Task: estimate the DFT (PBEsol) result for Si₂GeSn in P3m1.
Answer: mean atomic volume 24.0 Å³ per atom

Task: estimate the HSE06@PBE result for GeSiO4 in P2/c (+1% biaxial strain in the (001) plane).
Answer: calculated lowest direct bandgap 4.570 eV

Task: estimate the DFT (r2SCAN) result for an atomically thin sheet of manganese(II) iodide (MnI₂) (remark: without LO-TO splitting).
Answer: top zone-centre optical mode 205 cm-1

Task: estimate the DFT (PBE) result for WGeSi in Amm2 (+2% uniaxial strain parallel to [010]).
Answer: strain energy per atom 6.592 meV atom⁻¹ and axial stress under uniaxial loading (tensile positive) 7.290 GPa

Task: estimate the DFT (PBE) result for CrMoC in I-4m2.
Answer: calculated band gap 0.00 eV

Task: estimate the DFT (r2SCAN) result for In₂AsAlN₄ in I-4.
Answer: calculated band gap 0.50 eV

Task: estimate the PET-OMat-S (machine-learned potential) result for L12 Pt₃Fe (remark: not the ground state; without LO-TO splitting).
Answer: top zone-centre optical mode 180 cm-1

Q: What does HSEsol give for Y₂Al₃BN₆ in Cm (4.5 GPa)?
A: The calculated band gap is 3.28 eV.

Task: estimate the rev-vdW-DF2 result for SnGeSSe in Pmc2₁.
Answer: reciprocal of the direction-averaged inverse hole effective mass 0.341 m0

Task: estimate the DFT (PBEsol) result for beryllium (Be) in P6₃/mmc (12 GPa) (remark: without LO-TO splitting).
Answer: top zone-centre optical mode 781 cm-1

Task: estimate the HSE06@PBE result for SnGe₂N₄ in Imma (+1% (001) biaxial strain).
Answer: calculated band gap 1.69 eV

Q: What does AM05 give for yttrium orthoaluminate (YAlO₃) in Pnma (remark: doubtful: it includes the strain energy of another functional's geometry)?
A: The E − E(Pm-3m) is -133.8 meV atom⁻¹.

Q: What does MS2 give for molybdenum monoarsenide (MoAs) in I4₁md (in the NbAs lattice)?
A: The calculated band gap is 0.00 eV.

Q: What does PET-OMAD-S (machine-learned potential) give for AlSn in P-6m2?
A: The mean atomic volume is 24.3 Å³ per atom.

Q: What does DFT (PBEsol) give for Ag₂NiSn in Fm-3m (3 GPa)?
A: The mean atomic volume is 15.9 Å³ per atom.

Q: What does PET-OMAD-S (machine-learned potential) give for RuIr₃Ni₂Si₃ in P3m1?
A: The mean atomic volume is 14.0 Å³ per atom.